First-principles data

r²SCAN run on BiCm3Ru4O14 (C2) finished: field gradient Vzz (Bi) = 12.0 ×10²¹ V/m², field gradient's asymmetry (Bi) = 0.83, quadrupole coupling size (Bi) = 123 MHz, highest NQR line (Bi) = 19.3 MHz